Within HISS, a S-vacancy complex (V$_{Si}$–S$_{Si}$) in diamond cubic silicon (net spin 1 μB at charge +1 and 0 μB at charge 0) (remark: the spin is unsure; such values missed their lab check) is found to have an emission bandwidth at 0 K for electron capture by a center of charge +1 of 0.07 eV and an emission bandwidth at 0 K for hole capture by a center of charge 0 of 0.11 eV.

A Ga-site vacancy paired with Sc at the Ga position (V$_{Ga}$–Sc$_{Ga}$) in wurtzite gallium nitride [P6$_3$mc, hexagonal] (net spin 3 μB at charge 0 and 2 μB at charge -1) was studied in DD-r2SCAN (remark: the spin is unsure; such values missed their lab check), where its emission bandwidth at 0 K for electron capture by a center of charge 0 equals 0.37 eV and its emission bandwidth at 0 K for hole capture by a center of charge -1 equals 0.34 eV.

Within DD-r2SCAN, a vacancy of Ga in beta-Ga2O3 [C2/m] (on the Ga site with 4 O neighbours at a mean 1.84 Å, net spin 2 μB at charge -1 and 1 μB at charge -2, in a metastable form at charge -1) (remark: one charge is never the lowest (negative U); the host also self-traps holes; such values missed their lab check) is found to have an emission bandwidth at 0 K for hole capture by a center of charge -2 of 0.56 eV.

Within DD-r2SCAN, Os at the Hf position (Os$_{Hf}$) in monoclinic hafnium oxide [P2$_1$/c, monoclinic] (net spin 2 μB at charge +2 and 3 μB at charge +1) (remark: a lower electronic state was found; such values missed their lab check) is found to have an emission bandwidth at 0 K for electron capture by a center of charge +2 of 0.58 eV.

Within HSE06, Pt at the Si position (Pt$_{Si}$) in beta-silicon nitride (net spin 1 μB at charge -3 and 0 μB at charge -4) (remark: an unsure charge correction; such values missed their lab check) is found to have an emission bandwidth at 0 K for hole capture by a center of charge -4 of 0.48 eV.

Within DD-r2SCAN, Pd at the Al position (Pd$_{Al}$) in alpha-alumina [R$\bar{3}$c, rhombohedral] (net spin 1 μB at charge -2 and 0 μB at charge -3) (remark: such values missed their lab check) is found to have an emission bandwidth at 0 K for hole capture by a center of charge -3 of 0.57 eV.

Within HISS, Mn at the Si position (Mn$_{Si}$) in zinc-blende Si$_{0.5}$Ge$_{0.5}$ [F$\bar{4}$3m, cubic] (an ordered alloy, net spin 2 μB at charge +1 and 3 μB at charge 0) (remark: may be a broken-symmetry spin state; such values missed their lab check) is found to have an emission bandwidth at 0 K for electron capture by a center of charge +1 of 0.11 eV.

Os on Zr's site in monoclinic ZrO2 [P21/c] (net spin 1 μB at charge -3 and 0 μB at charge -4, in a metastable form at charge -3) was studied in HSE06 (remark: one charge is never the lowest (negative U); the host also self-traps holes; such values missed their lab check), where its emission bandwidth at 0 K for hole capture by a center of charge -4 equals 0.51 eV.